Computed values

HSE06@PBE run on tetragonal ordered Sn0.5Si0.5C in No. 115 finished: theoretical energy band gap = 1.90 eV
DFT-PBEsol run on rhombohedral NaTaN2 in No. 166, -0.8% biaxial strain parallel to (11-20) finished: polycrystalline shear modulus in the Voigt-Reuss-Hill approximation = 106.9 GPa, Hill Young's modulus EH = 259.9 GPa, strain-induced change in total energy = 1.737 meV atom⁻¹, direction-averaged in-plane stress σip (positive for tension) = -2.805 GPa, isotropic Poisson ratio (VRH) = 0.215